DFT results

formula	symmetry	case	functional	remark	result
(110)-oriented tetragonal Y5PdAl4 surface	No. 123	t_film = 7.5 Å	r²SCAN+SOC	-	E_vac − E_F 3.7 eV
trigonal CdAt2	No. 164	free-standing 2D crystal, 1-layer slab	r²SCAN+D3(BJ)	-	IP 6.0 eV
trigonal Co2Ga2Sn	No. 164	neutral vacant gallium site (Vac_Ga), supercell size: 30 atoms	HISS	doubtful	M_tot per cell 15.98 Bohr magnetons; maximum atom-resolved spin moment 1.795 Bohr magnetons
(101)-oriented tetragonal RbSrCl2Br surface	No. 127	t_film = 7.0 Å	hybrid DFT (HSE06)	-	⟨d_NN⟩ 2.950 angstrom; slab thickness between the outermost nuclei 6.339 angstrom; separation of the closest pair of atoms 2.773 angstrom
tetragonal Ta4NbW11	No. 115	neutral vacant tantalum site (Vac_Ta) (next to 8 W), supercell size: 32 atoms	hybrid DFT (HSE06)	-	density of states within about 0.4 eV of the Fermi energy 0.459 states/eV per atom
tetragonal Pd2Ni2GeTi	No. 99	-	DFT (PBEsol)	-	atomic volume 14 Å3/atom
rhombohedral BaAl	No. 166	-	PBEsol0	doubtful	computed largest energy gap near the Fermi level 0.910 eV; computed energy gap between occupied and unoccupied states 0.910 eV
RaGa2Br6	-	neutral vacant radium site (Vac_Ra) in a sheet, supercell size: 36 atoms	DFT (r2SCAN)	-	M_tot per cell 2 Bohr magnetons; maximum atom-resolved spin moment 0.091 Bohr magnetons
trigonal K6O2Se	No. 162	-	MACE-MPA-0 (machine-learned potential)	without LO-TO splitting	top zone-centre optical mode 262 cm⁻¹
tetragonal ThP2S6	No. 84	neutral vacant phosphorus site (Vac_P), supercell size: 36 atoms, reference: pure elements	hybrid DFT (HSE06)	-	E_form 3.3 eV
Sn2Ge9Si5	Cm	Bi substituting for Ge (site 2 of 9), 1 in 27	rSCAN	doubtful: it includes the strain energy of another functional's geometry	substitution energy E_sub 1.7 eV
monoclinic RaNaAgSiS4	No. 5	-	DFT (r2SCAN)	-	strong optical absorption onset E_onset at 10 μm⁻¹ 3.640 eV; spectral reflectance at 589 nm 16.08 %; refractive index at 589 nm 2.339; imaginary refractive index (589 nm) 0.000; refractive index at 193 nm 2.460; imaginary refractive index (193 nm) 1.436
MoSi2O6	C2/c	(001) surface, 4.9 Å film	hybrid DFT (HSE06)	-	computed E_g 1.6 eV
rhombohedral RhMn3Te8	No. 166	-	r²SCAN+rVV10	-	atomic volume 27 Å3/atom
tetragonal ZnAl2Se4	No. 141	titanium substituting for aluminum (Ti_Al), 1-in-8 replacement	r²SCAN+D3(BJ)	-	M_tot per cell 1 Bohr magnetons; maximum atom-resolved spin moment 0.851 Bohr magnetons
(110)-oriented tetragonal Hf5In3 surface	No. 123	t_film = 10.9 Å	hybrid DFT (HSE06)	doubtful: it includes the strain energy of another functional's geometry	surface energy σ 1.7 J m⁻²
tetragonal Ba4Mg3Ag	No. 123	lead substituting for magnesium (Pb_Mg) (14-fold site), 1-in-12 replacement	r²SCAN+SOC	-	density of states within about 0.4 eV of the Fermi energy 0.871 states/eV per atom
trigonal Ti2SiMoC4	No. 156	neutral titanium-on-molybdenum antisite defect (Ti_Mo) (site 2 of 2), supercell size: 48 atoms	DFT (PBEsol)	-	density of states within about 0.4 eV of the Fermi energy 0.381 states/eV per atom
stannite-type Cu2HgGeS4	-	bismuth substituting for copper (Bi_Cu), 1-in-8 replacement	DFT (PBEsol)	doubtful	substitution energy E_sub 2.7 eV
L12 VPt3	-	-	PBEsol+DMFT	-	maximum dynamically screened moment of a d shell in the paramagnetic state 1.317 Bohr magnetons; instantaneous d-shell moment (maximum over sites) 2.200 Bohr magnetons
Lu2Si2O7	P21/c	neutral Si vacancy, 44-atom cell	WC	-	M_tot per cell 4 Bohr magnetons; maximum atom-resolved spin moment 0.920 Bohr magnetons
PtPd3Bi8	R-3	neutral Bi interstitial, 24-atom cell, from the pure elements	DFT (PBEsol)	doubtful: the cells may differ in a second way, such as a distortion that only some of them made, so their differences needn't come from the stated change	E_form 1.6 eV
monoclinic Pb3Zr2TiO9	No. 8	-	hybrid DFT (HSE06)	-	computed largest energy gap near the Fermi level 3.769 eV; computed energy gap between occupied and unoccupied states 3.769 eV
CdNiF4	-	film with its surfaces parallel to the (010) planes, ~10 Å slab cut parallel to {110} of the tetragonal parent structure, with H occupying the outermost F sites	hybrid DFT (HSE06)	doubtful	IP 5.7 eV